Calculated properties

monoclinic HfO2 (space group P21/c), interstitial Ir, charge +2, spin 1/2, about Ci symmetry, nucleus: Hf with 7 O at 2.04 to 2.26 Å, 3.78 Å from the atom with the most spin, mean of 2 alike by PBEsol on HSE06 geometries (remark: hardly checked against measurements for such a metal; the isotropic part lacks core polarization) -> isotropic hyperfine coupling constant of ¹⁷⁷Hf -1.92 MHz, ¹⁷⁷Hf dipolar HFC A_dip (A∥ = A_iso + 2A_dip) -0.11 MHz